Measurements on MnErO3 (hexagonal, P63cm) find a Curie-Weiss temperature of -41.5 K (Curie-Weiss fit above the Néel temperature TN1). When o-MnErO3 (transition: Curie) is calculated with HSE06 fit to orders, the paramagnetic Curie temperature θp by energy-mapping analysis with HSE06 is 17 K.
We ran HSE06 fit to orders on VMg2O3 in P-3m1 (transition: Néel) and found that its paramagnetic Curie temperature θp by energy-mapping analysis with HSE06 is -1640 K.